formula  functional  remark  segregation energy from the same defect in bulk Al3Sc (negative if bound) [eV]
diffusion of the pair of substitutional Cl and a vacancy on Al sites along the Σ5 (210)[001] symmetric tilt grain boundary in L12 Al3Sc  RPBE  not checked against measurements  -2.07